formula	symmetry	system	method	remark	result
Sr4Cu2Fe3O8Se2	I4/mmm	(101) surface, ending in 2 Se over 2 Cu	r2SCAN	-	work function 3.41 eV
K2NiO2(110) slab	I4/mmm	K2NiO2-terminated, with K2NiO2 beneath	r2SCAN+U	-	tensile surface stress averaged over directions 0.5 N/m
Co2FeSi	Fm-3m	neutral Si vacancy, Si-rich	r2SCAN	ends as Co on Si's site beside a vacancy of Co	defect formation energy 2.53 eV
LaTa3O9	C2/m	interstitial hydrogen	r2SCAN with HSE06 band edges	-	transition level above valence band (+1/0) 3.79 eV; transition level below conduction band (+1/0) 0.00 eV
Ba(Y0.75La0.25)2PdO5	P4/mbm	randomly mixed alloy	r2SCAN	-	volume 14.3 Å³ per atom
brannerite-type zinc metavanadate	-	vanadium vacancy	HSE06	further charges may be stable	zero phonon line (electron capture at charge 0) 2.37 eV; relaxation energy (electron capture at charge 0) 2.04 eV
CaB4S7	Pmn21	Si on B's site, site 4b at 0.12 0.67 0.37	DD-RSH-CAM	-	transition level above valence band (+1/-1) 2.91 eV; transition level below conduction band (+1/-1) 1.27 eV
Cr2SnTeO8	Cmmm	(112) surface, ending in 4 O over Cr2SnTe	r2SCAN+U	-	filled surface states above valence top 0.47 eV; empty surface states below conduction bottom 0.18 eV; tensile surface stress averaged over directions 1.6 N/m